Simulation summary

With MACE-MPA-0 (machine-learned potential), we obtain for spinel silicon nitride an energy relative to the I-43d phase of 33.04 meV/atom.